Pb3CdS2Se2 (space group R-3m)
functional: HSE06
computed band-gap energy: 1.01 eV

trigonal Cd₆S₅Se (space group P31m, No. 157)
functional: mBJ
computed band-gap energy: 2.53 eV

monoclinic Hf₂S₃Se (space group Pm, No. 6)
functional: revPBE0
computed band-gap energy: 2.25 eV

tetragonal Pb₃Ge₂Sn (space group I4̄m2, No. 119), -2.25% (001) biaxial strain
functional: HSE06
computed band-gap energy: 0.00 eV

HfZrI4Cl2 (space group C2), +2% biaxial strain in the (001) plane
functional: rev-vdW-DF2
computed band-gap energy: 0.00 eV

monoclinic C₃HClTe₃ (space group P2₁/c, No. 14)
functional: HSE06+D3(BJ)
computed band-gap energy: 1.52 eV

LiNbO3-type NiTiO₃
functional: rSCAN
remark: not the ground state
computed band-gap energy: 1.93 eV

Li4UO5 (space group I4/m)
functional: r²SCAN
computed band-gap energy: 2.36 eV

trigonal TaSi₂C₃ (space group P3m1, No. 156), with the lattice vectors of GeSi₂C₃
functional: LDA
computed band-gap energy: 0.00 eV

tetragonal Tl₆Pd (space group P4/mmm, No. 123)
functional: HSE06
computed band-gap energy: 0.00 eV

Cs2NaScCl6 double perovskite (space group Fm-3m), +1% biaxial strain in the (001) plane
functional: HSE06
computed band-gap energy: 5.55 eV

Cd8SeS3Te4 (space group Pm), at 2 GPa
functional: HSE06
computed band-gap energy: 0.91 eV